Formula; System; Theory; Remark; Result
CH3 on amorphous HfO2 with 6.7 OH/nm²; associative (non-dissociative) adsorption at 0.84 nm⁻²; ωB97M-V//r2SCAN+rVV10; "not checked against measurements; one small patch, and a learned potential made the glass"; adsorption energy (negative if bound) -0.20 eV
Zr(NEtMe)4 adsorbed on Si0.5Ge0.5(100)-(2×1), with one H on each dimer atom; associative (non-dissociative) adsorption at 0.41 nm⁻²; HSE06-D3//r2SCAN+rVV10; "not checked against measurements; one random arrangement of the alloy"; adsorption energy (negative if bound) -0.93 eV
N2 adsorbed on Ru(0001) precovered with 11.8 F per nm²; 1.02 nm² cell; RPBE//rev-vdW-DF2; the same calculation in rev-vdW-DF2 missed its lab check on clean surfaces; "adsorption energy (negative if bound) 0.18 eV; change in adsorption energy from the clean surface (positive if weaker) 0.48 eV"
CF4 on the (111) surface of rhodium; -; rev-vdW-DF2; this method missed its lab check; "adsorption energy (negative if bound) -0.16 eV; formation energy (against HF(g), CH4(g) and H2(g)) 2.35 eV"
RuCp2 adsorbed on bare Si(100), with buckled dimers (p(2×2)); associative (non-dissociative) adsorption at 0.85 nm⁻²; HSE06-D3//r2SCAN+rVV10; "the same calculation in r2SCAN+rVV10 missed its lab check; partly dissociated, with a bond stretched by over 18%"; adsorption energy (negative if bound) -2.30 eV
Mo(CO)6 adsorbed on bare monoclinic ZrO2(-111); coverage 0.75 per nm², intact; RPA@PBEsol//r2SCAN+rVV10; not checked against measurements; adsorption energy (negative if bound) -0.92 eV
CCl4-adsorbed α-cristobalite SiO2 (101) surface, 4.9 single silanol groups/nm²; associative (non-dissociative) adsorption at 0.61 nm⁻²; ωB97M-V//r2SCAN+rVV10; the same calculation in r2SCAN+rVV10 missed its lab check; adsorption energy (negative if bound) -0.43 eV
HfCl4 adsorbed on an amorphous Si3N4 surface carrying 4.3 F and 4.3 NH per nm²; associative (non-dissociative) adsorption at 0.86 nm⁻²; RPBE-D3//r2SCAN+rVV10; "not checked against measurements; one small patch, and a learned potential made the glass; the surface is metastable, as it has a lower form"; adsorption energy (negative if bound) -0.86 eV
Mg(EtCp)2 adsorbed on bare Cu(111); associative (non-dissociative) adsorption at 0.67 nm⁻²; vdW-DF2; "the same calculation in r2SCAN+rVV10 missed its lab check; at best metastable, as a reacted form is lower in r2SCAN+rVV10"; adsorption energy (negative if bound) -0.65 eV
H2S-adsorbed fluorinated α-Al2O3(1-102) slab with 8.2 terminal and 8.2 bridging F per nm²; associative (non-dissociative) adsorption at 0.82 nm⁻²; r2SCAN+rVV10; "not checked against measurements; the surface is metastable, as it has a lower form; a bond of the surface opens"; adsorption energy (negative if bound) -0.46 eV
AlCl3 on unpassivated GaN(10-10); associative (non-dissociative) adsorption at 1.01 nm⁻²; ωB97M-V//r2SCAN+rVV10; "not checked against measurements; counts from the monomer, though the vapour can be largely dimers; at best metastable, as a reacted form is lower in r2SCAN+rVV10"; adsorption energy (negative if bound) -3.59 eV
CO2 on the (110) surface of molybdenum; -; rev-vdW-DF2; this method missed its lab check; "adsorption energy (negative if bound) -1.55 eV; formation energy (against H2O(g), CH4(g) and H2(g)) 0.43 eV"
H2O on the (211) surface of iridium; -; optB88-vdW//rev-vdW-DF2; the same calculation in rev-vdW-DF2 missed its lab check; adsorption energy (negative if bound) -0.71 eV
HfCl4 on pristine rutile-type TiO2(110); associative (non-dissociative) adsorption at 0.87 nm⁻²; ωB97M-V//r2SCAN+rVV10; "not checked against measurements; depends on the slab's thickness; at best metastable, as a reacted form is lower in r2SCAN+rVV10"; adsorption energy (negative if bound) -2.36 eV
SiMe3(NHSiMe3) adsorbed on bare α-MoO3(010); associative (non-dissociative) adsorption at 0.77 nm⁻²; r2SCAN+rVV10; "not checked against measurements; the gap nearly closes, so it's sensitive to the cell and method"; adsorption energy (negative if bound) -0.54 eV
CH3CH(CH3)NHCCH adsorbed on the Co/Si-terminated CoSi(100) surface; -; r2SCAN+rVV10//rev-vdW-DF2; "the same calculation in rev-vdW-DF2 missed its lab check; the slab's lower magnetic state isn't used"; "adsorption energy (negative if bound) -3.15 eV; formation energy (against CH4(g), NH3(g) and H2(g)) 4.61 eV"
Ta(NMe2)5 adsorbed on bare NiAl(110); associative (non-dissociative) adsorption at 1.08 nm⁻²; vdW-DF2; the same calculation in r2SCAN+rVV10 missed its lab check; adsorption energy (negative if bound) -0.86 eV
CH3CH(CH3)NCCH2 on Si-terminated NiSi2(111); -; optB88-vdW//rev-vdW-DF2; the same calculation in rev-vdW-DF2 missed its lab check; "adsorption energy (negative if bound) -2.24 eV; formation energy (against CH4(g), NH3(g) and H2(g)) 3.84 eV"
C2H6 adsorbed on 4H-SiC(0001), with one OH on each top Si atom; coverage 1.02 per nm², intact; ωB97M-V//r2SCAN+rVV10; "not checked against measurements; an idealized termination"; adsorption energy (negative if bound) -0.22 eV
H2 adsorbed on single-layer MoS2 without a substrate; associative (non-dissociative) adsorption at 0.72 nm⁻²; r2SCAN+rVV10; not checked against measurements; adsorption energy (negative if bound) -0.03 eV
Co(CO)3(NO) on CO-covered, Si-terminated CoSi2(111) (CO coverage 3.6 nm⁻²); lateral cell area: 1.12 nm²; optB88-vdW//rev-vdW-DF2; the same calculation in rev-vdW-DF2 missed its lab check on clean surfaces; "adsorption energy (negative if bound) -0.62 eV; change in adsorption energy from the clean surface (positive if weaker) -0.10 eV"
O2 adsorbed on H-terminated Ge(100)-(2×1) with one H per dimer atom; associative (non-dissociative) adsorption at 0.78 nm⁻²; rev-vdW-DF2//r2SCAN+rVV10; "not checked against measurements; at best metastable, as a reacted form is lower in r2SCAN+rVV10; a bond of the surface opens"; adsorption energy (negative if bound) -1.26 eV
RhCl3 adsorbed on the Al/Rh-terminated RhAl(110) surface; -; optB88-vdW//rev-vdW-DF2; "the same calculation in rev-vdW-DF2 missed its lab check; some starts fell apart, so it may be short-lived"; "adsorption energy (negative if bound) -4.60 eV; formation energy (against Rh(s), HCl(g) and H2(g)) -2.16 eV"